| crystal | symmetry | theory | interband ε2 (3 eV) | interband ε2 (5 eV) |
|---|---|---|---|---|
| In3NiSr | I4mm, No. 107 | DFT (r2SCAN) | 11 | 5.4 |